Simulation summary

The reaction Mn* + SiCl4(g) → [1 Si in Mn's place, with 2 Cl adsorbed]* + MnCl2(g) at a top Mn atom (originally bonded to 5 O) on clean MnO(100) (simulation cell with a 1.35 nm² cross-section parallel to the surface) was studied in RPBE//r²SCAN+rVV10 (remark: not checked against measurements), where its reaction energy of the conversion equals -1.80 eV. Within rev-vdW-DF2//r²SCAN+rVV10, the reaction Si* + SnCl4(g) → [1 Sn in Si's place]* + SiCl4(g) at a top Si atom (originally bonded to 4 O) on a-SiO₂ with 1.4 free OH/nm² (simulation cell with a 1.45 nm² cross-section parallel to the surface) (remark: not checked against measurements; another Si also takes a fifth neighbour, which the equation doesn't show; one patch of a glass that a learned potential made; the site is in a strained three-membered ring; the surface is metastable, as it has a lower form) is found to have a reaction energy of the conversion of 2.27 eV. Within r²SCAN+rVV10, the reaction La* + BF3(g) → [1 B in La's place]* + LaF3(g) at a top La atom (originally bonded to 6 O) on bare hexagonal La2O3(0001) (1.20 nm² cell) (remark: not checked against measurements) is found to have a reaction energy of the conversion of 1.64 eV. The reaction Cr* + MoF6(g) → [1 Mo in Cr's place, with 3 F adsorbed]* + CrF3(g) at a top Cr atom (originally bonded to 5 O) on clean Cr₂O₃(011̄2) (simulation cell with a 1.32 nm² cross-section parallel to the surface) was studied in RPBE//r²SCAN+rVV10 (remark: not checked against measurements), where its reaction energy of the conversion equals -0.65 eV.